First-principles data

| formula | space group | theory | E_form [eV atom⁻¹] |
|---|---|---|---|
| Cu4CaSrO4 | I-4m2 | r2SCAN | -1.5 |
| Na2NO4H | P1 | r2SCAN+rVV10 | -1.2 |